Computed values

crystal, symmetry, system, method, remark, result, experiment
Al2Te3, Cmc21, carriers: holes, "HSE06 with spin-orbit coupling where it matters, at 300 K", -, density-of-states mass of the holes in HSE06 0.78 mₑ, -
Cu2Si2O5, #14, -, r2SCAN+U+rVV10, -, volume 14 Å³/atom, -
Mo2OsAs7, #139, -, r2SCAN+rVV10, -, density 8.86 g/cm³; energy above competing phases 50 meV/atom; cohesive energy 4.42 eV/atom, -
LiMnN, #123, -, r2SCAN, -, volume 11 Å³/atom, -
TaCuGa2, P4/mmm, (101) surface, r2SCAN, -, work function 4.3 eV, -
CsGe6Nb24Te24, #189, -, r2SCAN+rVV10, -, volume 28 Å³/atom, -
BaHfSe3, #62, -, HSE06 with spin-orbit coupling, -, band gap by HSE06 with spin-orbit coupling 0.67 eV; inversion energy by HSE06 (negative if inverted) 0.67 eV, -
CuSc23Se24S24, #1, -, r2SCAN, -, volume 22 Å³/atom, -
SrCaBiTaO6, #146, -, r2SCAN, -, calculated band gap 3.9 eV, -
Na2PaBr6 (110) surface, #58, slab: large, "PET-MAD, on a structure that it relaxed and DFT didn't", -, "adsorption energy of CO by a learned potential, which relaxed the structure -0.53 eV", -
BaNi5Ga3, #51, -, r2SCAN, -, bulk modulus 71 GPa, -
Ag2BiO4, #88, neutral O vacancy defect (v_O), r2SCAN, -, change of the net moment by a vacancy -2.25 μB, -
Pd16Se7, #217, -, PBEsol, -, bulk modulus 135 GPa, -
LuCuS2, #156, -, PBEsol, -, formation energy -1.4 eV/atom, -
Ca5Ge2Te2, #64, -, r2SCAN, -, bulk modulus 44 GPa, -
LiSrLa3ZnSb2O12 (11-1) surface, #7, -, r2SCAN, may be polar, surface energy 1.4 J/m2, -
Y3BiO6, #148, element: Bi, "a learned potential, harmonic, on a structure that the potential relaxed and DFT didn't", -, "lowest optical phonon at Γ (negative if imaginary) by a learned potential -31 cm⁻¹; highest phonon at Γ without the LO shift by a learned potential 585 cm⁻¹; lowest phonon among the waves that double the cell (negative if imaginary) by a learned potential -51 cm⁻¹; most imaginary phonon (negative, or 0 if there is none) by a learned potential -51 cm⁻¹; top of the phonon spectrum by a learned potential 612 cm⁻¹", -
Tl2Sc4O7, #12, -, r2SCAN+rVV10, -, density 6.41 g/cm³; cohesive energy 6.28 eV/atom, -
BeAl2O4, Pnma, -, r2SCAN+rVV10, -, calculated band gap 7.4 eV, "band gap 9.0 eV (chrysoberyl, single crystal)"
SrNi3In2 (30-31) surface, #191, -, RPBE, -, adsorption energy of O by RPBE -0.47 eV, -
K4PtO5, #5, -, r2SCAN, -, calculated least direct gap 0.36 eV, -
KSiH3S, #12, -, "derived from HSE06, and from the study of self-trapping (r2SCAN+rVV10, with the carrier's self-interaction removed), with any spin-orbit correction", -, "calculated band gap, with any spin-orbit shift, less the depth of the self-trapped hole's level 2.68 eV", -
Li2MgNiAs2 (110) surface, #122, -, "PET-MAD, on structures that it relaxed and DFT didn't", "on (110), next to Ni", "barrier to splitting gaseous H2 by a learned potential, which relaxed the structures 0.52 eV; barrier to splitting adsorbed H2 by a learned potential, which relaxed the structures 0.59 eV; transition-state energy for splitting H2 by a learned potential, which relaxed the structures 0.52 eV", -
YPdSb (10-12) surface, #186, -, r2SCAN, -, adsorption energy of whole H2 in r2SCAN -0.20 eV, -
wurtzite aluminum phosphide, #186, -, r2SCAN, -, net magnetic moment 0.0 μB/atom, -
TaSbO5, #14, -, HSE06, -, formation energy -2.1 eV/atom, -
Na2YBiTe4, P2/m, -, r2SCAN+rVV10, -, bulk modulus 33 GPa, -
Lu7AgGe4O20 (02-1) surface, #2, -, r2SCAN, -, surface energy 1.1 J/m2, -
GdSc22AlTe12S24, #25, -, r2SCAN+rVV10, -, calculated band gap 0.9 eV, -
PdSnF8, P-1, -, r2SCAN+rVV10, -, volume 13 Å³/atom, -
NaBa3SrSiS4, I-4, "neutral S vacancy, S-rich", r2SCAN, -, formation energy 5.0 eV, -
Ni2Au3Zn2Ga, #123, -, r2SCAN, -, density 13.33 g/cm³; cohesive energy 3.38 eV/atom; states at Fermi level 0.359 per eV per atom, -